Compound; Case; Method; Remark; Result
hydrogenated amorphous SiCN with 39 atomic percent hydrogen (simulated as Si36N22C28H54); reaction Si-N + HBr → Si-Br + H-N of one molecule with one Si-N bond, at one 1.77 Å bond picked as typical, with the attacked Si bonded to 3 N and 1 C, and the leaving N to 3 Si at angles of 118° and 122° to the bond; rev-vdW-DF2 on r2SCAN+rVV10 geometries; "the same calculation in r2SCAN+rVV10 missed its lab check on reaction energies; the glass is a bond-switching model"; energy change on reaction, starting from the free gas and the gas-free glass (negative when favoured) -0.55 eV
indium(III) nitride (InN); zinc dopant on an indium site; HSE06; -; "minimum Zn–N interatomic distance in charge state -1 2.08 Å; Zn off-site displacement, q = -1 0.01 Å"
the gas-phase reaction Fe(iPr-amd)3 → Fe(iPr-amd)2 + iPr-amd; iPr-amd: N,N'-diisopropylacetamidinato; PBE0-D3(BJ); "not checked against measurements; a ground state's spin is unsure"; "BDE at 298 K 172.3 kJ/mol; ΔrS(298 K, 1 bar) 257 J/(mol K)"
breaking of the Ga–O bond in the Ga2O3 model compound Ga(OH)2(H2O)-OGa(OH)2(H2O) by the HO2⁻ ion (its O–O bond remaining unbroken) under aqueous conditions; 3 further explicit waters, etchant at 1 mol/L, an alternative to the lowest path found, a path on which the metal first binds the new group; ωB97M-V/SMD//B3LYP-D4; "this method missed its lab check; the metal has fewer neighbors than in many solids, so may react far more easily than its film; the metal may hold too few waters; ωB97M-V's barriers on metals are below measured ones; forms with a further bridge, which can be much lower, were left out"; overall free-energy barrier ΔG‡ (25 °C, largest climb from the reactants or any earlier minimum) 47.5 kJ/mol
2H-MoSe2:P (P63/mmc, [P] = 5.0×10²⁰ cm⁻³, 1.56% of Se sites); bulk layered crystal, periodic array of neutral dopants, at the undoped r2SCAN+rVV10 lattice, no spin-orbit coupling; LAK on r2SCAN+rVV10 geometries; the same calculation in HSE06 missed its lab check; theoretical band-gap change ΔEg for jellium hole doping of the pure host to the same carrier concentration 0.002 eV
bismuth-doped 4H-SiC (P6_3mc) containing 1.0×10²¹ cm⁻³ of substitutional Bi_C (2.08% of that sublattice); periodic array of neutral dopants, site beside 4 Si (hexagonal), at the undoped r2SCAN lattice, site symmetry 3m, no spin-orbit coupling; r2SCAN; "the same calculation in HSE06 missed its lab check; another form is close in energy, and other methods may prefer it"; "electron effective mass from the plasma frequency (undoped host, rigid bands, same n) 0.430 m_e; rigid-band unscreened plasma energy of the pristine host at equal electron density 1.80 eV"
silicon (Si); zinc substitutional, charge -1, spin 1/2, about Cs symmetry, nucleus: Si with 3 Si at 2.34 to 2.35 Å and 1 Zn at 2.50 Å, with the most spin; DD-PBE0 on HSE06 geometries; the isotropic part lacks core polarization; "²⁹Si isotropic hf coupling (Axx + Ayy + Azz)/3 -107 MHz; A_dip(²⁹Si) (A∥ = A_iso + 2A_dip) -33.7 MHz"
adatom of aluminum on the P21/m AuAl(10-1) surface with a top layer of both aluminum and gold; ideal cut, lowest-energy termination, cell with β = 92°; PBEsol; "the same calculation in r2SCAN missed its lab check on pure metals' adatoms; may depend on the cell's size; this ideal face wouldn't be stable in equilibrium"; migration energy along [010] 0.17 eV
non-polar orthorhombic (Pbcn) HfO2 with Al on 3.12% of the cation sites, Gd on 3.12% of the cation sites and compensating vacancies on 1.56% of the O sites; stress-free, one quasi-random Hf30AlGdO63 cell; HSE06 on r2SCAN+rVV10 geometries; "not checked against measurements; 4f levels left out"; "highest occupied electronic level measured from that of the polar Pca2_1 structure, with energies lined up at the anions -0.31 eV; ΔEC relative to the polar Pca21 phase (aligned at the anions) 0.07 eV"
beta-Si3N4 (0001) surface, 6.0 NH2/nm² + 6.0 NH/nm²; "reaction N-H* + Si2Cl6 → N-Si(SiCl3)Cl2* + HCl (first ligand exchange; SiCl3 = trichlorosilyl), 1.50 nm² cell"; transition-state theory on ωB97M-V//r2SCAN+rVV10; r2SCAN+rVV10 missed its lab check on barriers; "log10 of the surface reaction rate constant in s⁻¹, starting from the adsorbed state, at 300 °C 8.3; log10 of the surface reaction rate constant in s⁻¹, starting from the adsorbed state, at 400 °C 9.0"
In-Ga-O in the amorphous phase (In:Ga at. ratio 1:1); "In atom (neighbours O at 2.15, 2.15, 2.16, 2.19, 2.25 and 2.27 Å; nearest metal Ga at 3.24 Å; 3.62 Å from the defect) at an O vacancy holding one H (charge 0; as H on metal; the missing O was bonded to 3 In and 1 Ga; nearest metals In at 1.6 Å, Ga at 2.2 Å, In at 2.3 Å, In at 3.3 Å and Ga at 3.6 Å)"; HSE06 on r2SCAN geometries; "not checked against measurements; a learned potential made the glass; this method's Ga and In couplings were 30 to 70% too small in two measured radicals; the isotropic part lacks core polarization; this form is never the stable one in HSE06"; "isotropic part of the ¹¹⁵In hyperfine tensor 29.8 MHz; ¹¹⁵In hyperfine coupling tensor principal component (smallest in magnitude) 27.8 MHz; principal ¹¹⁵In hyperfine coupling constant of intermediate magnitude 28.0 MHz; strongest principal hyperfine coupling to the indium-115 nucleus 33.8 MHz"
reaction MoCp2Cl2* + BH2* → MoCp2Cl* + BH2Cl* on Mo(110); -; rev-vdW-DF2; "this method missed its lab check; the barrier may be far too high, as the path may not begin at the reactant's lowest pose"; ΔE‡ from the separately adsorbed reactants 1.74 eV
c-boron nitride; oxygen interstitial, neutral, 1e20 defects/cm³, 300 K, relaxation-time approximation; r2SCAN + T-matrix and Boltzmann transport; this method missed its lab check; "phonon frequency at 50% thermal conductivity accumulation 7.3 THz; phonon MFP at 50% thermal conductivity accumulation 230 nm"
one niobium atom on free-standing graphene with a single carbon vacancy whose 3 rim atoms are replaced by nitrogen; -; RPBE on r2SCAN+rVV10 geometries; "the same calculation in r2SCAN+rVV10 missed its lab check; the saddle is unconfirmed"; "relative energy of the permeation transition state (reference: isolated atom) -2.96 eV; energy at the through-sheet saddle point with respect to an adatom on the defect-free sheet -2.23 eV"
clean Cu(111) surface; band of the symmetric Cu-N stretch of NH bonded to C and two Cu (one mode per cell) at the reacting site after the step aniline → NHPh* + H* (aniline dissociates at a bond to H), 0.9 nm² cell; rev-vdW-DF2; the product may have lower forms; d_avg of the bonds involved in the stretching mode 2.050 Å
In-Ga-O in the amorphous phase (In:Ga at. ratio 1:5); "O atom (neighbours Ga at 1.93 Å (which has 6 O), Ga at 1.99 Å (5 O), Ga at 2.16 Å (5 O), Ga at 2.20 Å (3 O); 2.96 Å from the defect) at an O vacancy holding one H (charge -1; as H on metal; the missing O was bonded to 1 In and 3 Ga; nearest metals Ga at 1.5 Å, Ga at 2.1 Å, Ga at 2.1 Å, In at 2.3 Å and In at 3.5 Å)"; HSE06 ΔSCF on r2SCAN geometries; "not checked against measurements; a learned potential made the glass; metals trap two of the electrons, and in HSE06 such forms are almost never as stable as charge +1; without the cell's charged background, about 0.2 eV higher per unit of positive charge"; O 1s core-level shift (CLS) from the mean O binding energy in the pristine film -0.26 eV